At the anisotropic Eliashberg theory in PBEsol level, CaCoSi (space group P4/nmm) shows a superconducting critical temperature Tc (anisotropic Migdal–Eliashberg) of 0.1 K.

According to anisotropic Eliashberg theory in PBEsol, ScRuSb (space group F-43m, No. 216) has a superconducting critical temperature Tc (anisotropic Migdal–Eliashberg) of 10.0 K.

According to anisotropic Eliashberg theory in PBEsol, Pd2CuAgH2 (space group Cmmm) has a superconducting critical temperature Tc (anisotropic Migdal–Eliashberg) of 0.7 K.

At the anisotropic Eliashberg theory in PBEsol level, SrAcTl2 (space group Amm2) shows a superconducting critical temperature Tc (anisotropic Migdal–Eliashberg) of 2.1 K.

According to anisotropic Eliashberg theory in PBEsol, ScBeZn (space group Imma, No. 74) has a superconducting critical temperature Tc (anisotropic Migdal–Eliashberg) of 2.2 K.

At the anisotropic Eliashberg theory in PBEsol level, CrB-type CaSi (space group Cmcm, No. 63) shows a superconducting critical temperature Tc (anisotropic Migdal–Eliashberg) of 0.0 K.

At the anisotropic Eliashberg theory in PBEsol level, PdAu2 (space group Cmcm, No. 63) shows a superconducting critical temperature Tc (anisotropic Migdal–Eliashberg) of 0.0 K.

At the anisotropic Eliashberg theory in PBEsol level, SrPt2B2C (space group I4/mmm, No. 139) shows a superconducting critical temperature Tc (anisotropic Migdal–Eliashberg) of 0.0 K.